DFT results

Calculations on Hf3P2 [Pnma] (crystal structure from r²SCAN, cell edges b, c, a in order of increasing length) with LAK yield a (ρ₀λ)_a, constant mean free path of 28.4 ×10⁻¹⁶ Ω m², a resistivity–mean free path product for transport along b, constant-λ approximation of 29.8 ×10⁻¹⁶ Ω m², a resistivity–mean free path product for transport along c, constant-λ approximation of 26.6 ×10⁻¹⁶ Ω m² and a ρ0λ from the directionally averaged conductivity in the constant-mean-free-path approximation of 28.2 ×10⁻¹⁶ Ω m².
Calculations on MoF6* → MoF5* + F* on Mo(110) precovered with 5.3 CH3/nm² (A = 1.12 nm²) with RPBE//rev-vdW-DF2 (remark: the barrier may be too high, as the path starts above the reactants' lowest state) yield a forward barrier Ea,fwd, referenced to the adsorbed reactant of 0.78 eV and a saddle-point energy with respect to the gaseous reactant of -0.15 eV.
Calculations on Heusler YAu2In [Fm-3m] (r2SCAN-optimized geometry) with r2SCAN+SOC yield a Fermi velocity averaged over the Fermi surface of 9.41 ×10⁵ m/s.
Calculations on O vacancy in amorphous In–Ga–Zn–O with a cation ratio In:Ga:Zn of 2:3:1 (per-site values, averaged) with r2SCAN (remark: a learned potential made the glass; probably too shallow; leaves out levels buried in the valence band, so may be too shallow; some of its traps are shallow in r2SCAN, and may ionise in a larger cell) yield an Ed − EC (filled KS defect level), q = 0 of -0.91 eV.
With HSE06 ΔSCF on r2SCAN geometries, we obtain for an O atom (neighbours Ga at 1.83 Å (which has 4 O), Zn at 1.95 Å (4 O), Zn at 1.95 Å (4 O)) in amorphous In-Ga-Zn-O (In:Ga:Zn = 1:3:2) (pristine, quenched model 5) (remark: not checked against measurements; a learned potential made the glass) an O 1s core-level binding energy shift relative to the O average in the defect-free film of -0.36 eV.
With r2SCAN, we obtain for a C dangling bond (backed by three Si) near the interface of Al2O3 on 4H-SiC(0001) (1.0 Å into the 4H-SiC from interface 2, the C face, (000-1), of 4H-SiC against Al2O3, Fermi level at the VBM of 4H-SiC, against H2 molecules) (remark: one site in one model; not checked against measurements) a defect formation energy from the H-passivated site, charge state 0 of 1.89 eV and a defect formation energy from the H-passivated site, charge state -1 of 2.91 eV.
With harmonic transition-state theory on optB88-vdW//rev-vdW-DF2, we obtain for the reaction Ru(C2H5)Cp(CO)2* → Ru(C2H5)Cp(CO)* + CO* on Ru(10-15) (remark: the same calculation in rev-vdW-DF2 missed its lab check on barriers) a 200 °C forward rate constant, log10(k/s⁻¹) of 10.2, a 300 °C forward rate constant, log10(k/s⁻¹) of 10.7, a 400 °C forward rate constant, log10(k/s⁻¹) of 11.0, a log10 of the reverse rate constant in s⁻¹ at 300 °C, per site at unit coverages of -4.6 and a log10 of the reactive sticking coefficient at 300 °C of 0.0.
Calculations on an O atom (bonded to 2 In and 1 Zn; to 3 In and 1 Zn without the defect; 2.58 Å from the defect) at an O vacancy (charge 0; the missing O was bonded to 2 In and 1 Ga; nearest metals Ga at 1.5 Å, In at 1.8 Å, In at 2.5 Å, Ga at 3.4 Å and Zn at 3.5 Å) in amorphous In-Ga-Zn-O (In:Ga:Zn = 3:1:2) with HSE06 on r2SCAN geometries (remark: such values missed their lab check; a learned potential made the glass) yield a ¹⁷O quadrupolar coupling constant C_Q of 5.06 MHz.
With PBE0-D3(BJ) on r2SCAN+rVV10 geometries, we obtain for one CH4 molecule in amorphous SiOCN containing 11 atomic percent hydrogen (modeled as Si40O40N18C10H14) (min.-energy site, 1 cell, d(center–nearest atom) = 2.76 Å in pristine glass, min. contact d(H···H) = 2.24 Å) (remark: not checked against measurements; the glass is a bond-switching model) an incorporation energy E_inc (free-gas reference, negative means bound) of -0.41 eV.
With HSE06 + transition-state theory with a kT/h prefactor, we obtain for V_O defect in the interface region of Al2O3 on GaN(0001) (4.7 Å into the amorphous Al2O3 from interface 2, the N face, (000-1), of GaN against Al2O3, total charge +1, reaction: H in the O vacancy → the vacancy + H on a nearby anion) (remark: one path at one site in one model; not checked against measurements) a lg(kf/s⁻¹), ZPE-corrected, at 125 °C of -26.7, a lg(kf/s⁻¹), ZPE-corrected, at 400 °C of -10.3, a log10 of the ZPE-corrected reverse rate constant in s⁻¹ at 125 °C of 10.7 and a log10 of the ZPE-corrected reverse rate constant in s⁻¹ at 400 °C of 11.9.
With PBEsol, we obtain for W_5 on clean Ti-terminated TiN(111) (before reaction with the surface) (remark: the same calculation in r2SCAN+rVV10 missed its lab check; includes a change of the slab's own moment; the slab's magnetism may be an artefact) an energy of the heaped or upright form less the flat-lying form of 1.11 eV.
With HSE06, we obtain for interstitial O in amorphous In-Ga-Zn oxide (In:Ga:Zn = 4:1:1) (at a site where it rests at charge 0 as a peroxide ion, with O bonded to In at 2.16 Å, In at 2.18 Å, and O bonded to Zn at 2.07 Å, In at 2.32 Å, In at 2.40 Å, Fermi level at the conduction band minimum, against ½O2) (remark: a learned potential made the glass; not checked against measurements, and a related check on crystals missed; one site in one model) a defect formation energy E^f[X^q] for q = 0 of 0.73 eV and a defect formation energy E^f[X^q] for q = -2 of -1.11 eV.
With r2SCAN+rVV10, we obtain for glassy Al3O3N (remark: a learned potential made the glass) a ρm of 3.19 g/cc.
Calculations on Au on Pt's site beside a vacancy of Se in free-standing monolayer 1T-PtSe2 with rev-vdW-DF2 (remark: depends on the cell's size; a lower bound, as the guest's own compounds aren't counted; not checked against measurements) yield a formation energy in charge state 0, Pt-rich conditions, with Au in equilibrium with fcc Au of 2.34 eV and a formation energy in charge state 0, Se-rich conditions, with Au in equilibrium with fcc Au of 1.90 eV.
Calculations on a Si atom (in F3Si; bonded to 3 F, and to N of the surface) of reacted SiF4 (split into F3Si (on N) and F (on Si)) on amorphous Si3N4 with NH2 and NH surface densities of 4.3 and 4.3 nm⁻², respectively (0.86 nm⁻² coverage) with PBEsol ΔSCF on r2SCAN+rVV10 geometries (remark: not checked against measurements; one small patch, and a learned potential made the glass; the surface is metastable, as it has a lower form; other products may be lower) yield a Si 2p3/2 XPS peak shift in binding energy, referenced to Si with 4 bonded F neighbours in SiF4 vapour of -3.95 eV.
Calculations on diffusion of the Co self-interstitial along the Σ5 (310)[001] symmetric tilt grain boundary in fluorite CoSi2 with r2SCAN (remark: not checked against measurements) yield an E_seg relative to the same defect in bulk CoSi2 (negative = bound) of -0.19 eV.